First-principles data

Calculations on Sr₄Ga₆O₁₃ [No. 217] with DFT (PBEsol) yield a ρ of 4.10 g/cm^3 and an energy relative to competing phases of 66 meV per atom.

Calculations on Ta2Sb3S4 [P21/m] with r2SCAN+D4 yield a ρ of 6.91 g/cm^3, an energy relative to competing phases of 34 meV per atom and a N(EF) of 0.37 per eV per atom.

Calculations on KTlBaPt₂Ir₄B₇N₇Te₁₂ [No. 143] with r2SCAN+rVV10 yield a ρ of 6.99 g/cm^3 and a cohesion energy of 5.28 eV/atom.

With r2SCAN meta-GGA, we obtain for Mg₂ZrNi [No. 63] a ρ of 4.23 g/cm^3, an energy relative to competing phases of 4 meV per atom, a cohesion energy of 3.67 eV/atom and a N(EF) of 0.43 per eV per atom.

Calculations on RbY₂AsTe₂ [No. 164] with r2SCAN+rVV10 yield a ρ of 5.13 g/cm^3, an energy relative to competing phases of 36 meV per atom and a cohesion energy of 4.61 eV/atom.

Calculations on CsLi₃Ba₄As₃ [No. 187] with r2SCAN+rVV10 yield a ρ of 3.89 g/cm^3, an energy relative to competing phases of 40 meV per atom, a cohesion energy of 3.09 eV/atom and a N(EF) of 0.36 per eV per atom.

With r2SCAN meta-GGA, we obtain for BaCoS₂ [No. 11] a ρ of 4.67 g/cm^3, an energy relative to competing phases of 53 meV per atom and a cohesion energy of 4.58 eV/atom.

With r2SCAN meta-GGA, we obtain for Ba₂AlTaO₆ [No. 164] a ρ of 7.32 g/cm^3, an energy relative to competing phases of 5 meV per atom and a cohesion energy of 6.54 eV/atom.

With r2SCAN meta-GGA, we obtain for MgGeAs₂ [No. 122] a ρ of 4.15 g/cm^3, an energy relative to competing phases of 8 meV per atom and a cohesion energy of 3.19 eV/atom.

Calculations on PdRhTe3 [P63mc] with r2SCAN+rVV10 yield a ρ of 8.64 g/cm^3, a cohesion energy of 3.92 eV/atom and a N(EF) of 0.485 per eV per atom.

With r2SCAN meta-GGA, we obtain for Li₃LaN₂ [No. 164] a ρ of 4.60 g/cm^3, an energy relative to competing phases of 48 meV per atom and a cohesion energy of 3.80 eV/atom.

With DFT (PBEsol), we obtain for HfRe3N6 [P63/mcm] a ρ of 12.13 g/cm^3, an energy relative to competing phases of -72 meV per atom and a N(EF) of 0.41 per eV per atom.

With r2SCAN meta-GGA, we obtain for LiBaCuTe₂ [No. 70] a ρ of 5.67 g/cm^3, an energy relative to competing phases of 62 meV per atom and a cohesion energy of 3.58 eV/atom.

With r2SCAN meta-GGA, we obtain for Mn₄FeGeB₂ [No. 140] a ρ of 7.19 g/cm^3, an energy relative to competing phases of 23 meV per atom, a cohesion energy of 4.51 eV/atom and a N(EF) of 0.43 per eV per atom.

Calculations on ZnGa₂GeAs₄ [No. 82] with r2SCAN+rVV10 yield a ρ of 5.35 g/cm^3, an energy relative to competing phases of 8 meV per atom and a cohesion energy of 3.33 eV/atom.

With r2SCAN+rVV10, we obtain for Na3BiTe3 [P213] a ρ of 5.16 g/cm^3, an energy relative to competing phases of 44 meV per atom and a cohesion energy of 2.72 eV/atom.

With r2SCAN meta-GGA, we obtain for Zr₅B₈Sb₂ [No. 187] a ρ of 6.29 g/cm^3, an energy relative to competing phases of 75 meV per atom, a cohesion energy of 6.44 eV/atom and a N(EF) of 0.19 per eV per atom.

With r2SCAN meta-GGA, we obtain for Bi₄Cu₄S₉ [No. 62] a ρ of 6.30 g/cm^3, an energy relative to competing phases of 17 meV per atom and a cohesion energy of 3.36 eV/atom. Experiment gives it a density of 6.238 g/cm³ (single crystal, X-ray density, X-ray diffraction).

Calculations on Ta₇Sb [No. 229] with r2SCAN meta-GGA yield a ρ of 15.83 g/cm^3, a cohesion energy of 7.32 eV/atom and a N(EF) of 0.685 per eV per atom.

Calculations on Mg₃Sn₂B₄ [No. 164] with r2SCAN+rVV10 yield a ρ of 4.54 g/cm^3, an energy relative to competing phases of 103 meV per atom, a cohesion energy of 4.26 eV/atom and a N(EF) of 0.28 per eV per atom.

With r2SCAN meta-GGA, we obtain for Pd3Tl [Pmm2] a ρ of 13.08 g/cm^3, an energy relative to competing phases of 44 meV per atom, a cohesion energy of 3.80 eV/atom and a N(EF) of 0.48 per eV per atom.

Calculations on CsLi₂Bi [No. 164] with r2SCAN+rVV10 yield a ρ of 4.63 g/cm^3, an energy relative to competing phases of 71 meV per atom and a cohesion energy of 2.19 eV/atom.

Calculations on ScAg₃Hg₄ [No. 229] with r2SCAN meta-GGA yield a ρ of 11.91 g/cm^3, an energy relative to competing phases of 121 meV per atom, a cohesion energy of 1.84 eV/atom and a N(EF) of 0.69 per eV per atom.

Calculations on BiMg₃I₃ [No. 214] with r2SCAN+rVV10 yield a ρ of 5.06 g/cm^3, an energy relative to competing phases of 83 meV per atom and a cohesion energy of 2.58 eV/atom.

With r2SCAN meta-GGA, we obtain for MgZnO2 [P4/mmm] a ρ of 5.30 g/cm^3, an energy relative to competing phases of 47 meV per atom and a cohesion energy of 4.47 eV/atom.

Calculations on CdGa₃₂Al₃N₃₆ [No. 156] with r2SCAN meta-GGA yield a ρ of 5.92 g/cm^3, an energy relative to competing phases of 40 meV per atom, a cohesion energy of 4.50 eV/atom and a N(EF) of 0.08 per eV per atom.

Calculations on SnGe₂Si [No. 15] with r2SCAN meta-GGA yield a ρ of 4.90 g/cm^3 and a cohesion energy of 3.84 eV/atom.

Calculations on Cu₁₆Se₃S₅ [No. 3] with r2SCAN meta-GGA yield a ρ of 6.42 g/cm^3, an energy relative to competing phases of 42 meV per atom and a cohesion energy of 3.68 eV/atom.

With OFR2, we obtain for Mn₃Co₂ [No. 166] a ρ of 8.76 g/cm^3 and a N(EF) of 1.16 per eV per atom.

Calculations on ScHfZrFe5Co [P-3m1] with r2SCAN meta-GGA yield a ρ of 8.28 g/cm^3, an energy relative to competing phases of 9 meV per atom, a cohesion energy of 5.14 eV/atom and a N(EF) of 0.56 per eV per atom.

With r2SCAN meta-GGA, we obtain for Li₇Hf₁₄N₁₈ [No. 147] a ρ of 9.71 g/cm^3, an energy relative to competing phases of 111 meV per atom, a cohesion energy of 6.37 eV/atom and a N(EF) of 0.16 per eV per atom.

Calculations on Pt7In16 [Fm-3m] (no spin) with r2SCAN meta-GGA yield a ρ of 10.26 g/cm^3, a cohesion energy of 3.94 eV/atom and a N(EF) of 0.389 per eV per atom.